{"compound": "ScZrCr4", "space_group": "I-4m2", "method": "r2SCAN", "nearest-neighbour spacing d(Cr–Cr) [Å]": 2.59, "shortest Zr–Cr bond length [Å]": 2.93, "shortest Sc–Cr bond length [Å]": 2.94}
{"compound": "Y2Cu3Al9", "space_group": "C2/c", "method": "r2SCAN", "principal component of the electric field gradient at the yttrium site [×10²¹ V/m²]": -1.99, "electric field gradient asymmetry η at the yttrium nucleus": 0.27}